Computed values

## clean Ru(0001) vs. SiOCH modelled as methylated a-SiO₂ with 2.8 Si-CH₃/nm² and 1.4 OH/nm², initial uptake of bis(ethylcyclopentadienyl)ruthenium after the inhibitor 2,2,6,6-tetramethyl-3,5-heptanedione (enol) (100 Pa; a full layer wherever it stays), partial pressure of the precursor: 10 Pa
transition-state theory on rev-vdW-DF2//r²SCAN+rVV10 (no better than guessing on published processes) results
remark: this method missed its lab check on sticking probabilities; first steps on ideal surfaces, not a film's selectivity; one patch of a glass that a learned potential made; the limits are for a further step that takes 1 s or no time; the slab may have a lower form; this approach missed its lab check on selectivity; uptake on Ru(0001) is rough; uptake on SiOCH may be too high
lower bound on the orders of magnitude by which uptake is faster on Ru(0001) than on SiOCH at 150 °C: 0.9
upper limit of the log10 uptake-rate ratio Ru(0001)/SiOCH at 150 °C: 3.9